amorphous Ge40Sb23Te37 by r2SCAN+rVV10 (remark: a learned potential made the glass; this method failed its lab check; its conductivities tend to be low) -> Allen-Feldman thermal conductivity at room temperature 0.167 W m⁻¹ K⁻¹, D_th at room temperature 0.127 mm²/s
amorphous Si74Sr26 oxide by r2SCAN+rVV10 (remark: a learned potential made the glass; this method failed its lab check; its conductivities tend to be low) -> Allen-Feldman thermal conductivity at room temperature 0.684 W m⁻¹ K⁻¹, D_th at room temperature 0.376 mm²/s
amorphous Ge16As18P7Se59 by r2SCAN+rVV10 (remark: a learned potential made the glass; this method failed its lab check; its conductivities tend to be low) -> Allen-Feldman thermal conductivity at room temperature 0.146 W m⁻¹ K⁻¹, D_th at room temperature 0.111 mm²/s
amorphous 49.5Al2O3·37.4B2O3·13.1SiO2 by r2SCAN+rVV10 (remark: a learned potential made the glass; this method failed its lab check; its conductivities tend to be low) -> Allen-Feldman thermal conductivity at room temperature 0.963 W m⁻¹ K⁻¹, D_th at room temperature 0.462 mm²/s
amorphous 86.4SiO2·13.6P2O5 by r2SCAN+rVV10 (remark: a learned potential made the glass; this method failed its lab check; its conductivities tend to be low) -> Allen-Feldman thermal conductivity at room temperature 0.916 W m⁻¹ K⁻¹, D_th at room temperature 0.534 mm²/s
amorphous 50.3HfO2·38SiO2·6.1Al2O3·5.6Y2O3 by r2SCAN+rVV10 (remark: a learned potential made the glass; this method failed its lab check; its conductivities tend to be low) -> Allen-Feldman thermal conductivity at room temperature 0.694 W m⁻¹ K⁻¹, D_th at room temperature 0.306 mm²/s
amorphous Sn63Ga32Zn5 oxide by r2SCAN+rVV10 (remark: a learned potential made the glass; this method failed its lab check; its conductivities tend to be low) -> Allen-Feldman thermal conductivity at room temperature 0.848 W m⁻¹ K⁻¹, D_th at room temperature 0.334 mm²/s
amorphous Ge24Te26S50 by r2SCAN+rVV10 (remark: a learned potential made the glass; this method failed its lab check; its conductivities tend to be low) -> Allen-Feldman thermal conductivity at room temperature 0.147 W m⁻¹ K⁻¹, D_th at room temperature 0.121 mm²/s
amorphous Si50Al37Mg13 oxide by r2SCAN+rVV10 (remark: a learned potential made the glass; this method failed its lab check; its conductivities tend to be low) -> Allen-Feldman thermal conductivity at room temperature 1.04 W m⁻¹ K⁻¹, D_th at room temperature 0.519 mm²/s
amorphous Ge30Te20Se50 by r2SCAN+rVV10 (remark: a learned potential made the glass; this method failed its lab check; its conductivities tend to be low) -> Allen-Feldman thermal conductivity at room temperature 0.140 W m⁻¹ K⁻¹, D_th at room temperature 0.113 mm²/s
amorphous 86.4HfO2·13.6Al2O3 by r2SCAN+rVV10 (remark: a learned potential made the glass; this method failed its lab check; its conductivities tend to be low) -> Allen-Feldman thermal conductivity at room temperature 0.828 W m⁻¹ K⁻¹, D_th at room temperature 0.328 mm²/s
amorphous Ge13Te8Se53S26 by r2SCAN+rVV10 (remark: a learned potential made the glass; this method failed its lab check; its conductivities tend to be low) -> Allen-Feldman thermal conductivity at room temperature 0.118 W m⁻¹ K⁻¹, D_th at room temperature 0.0930 mm²/s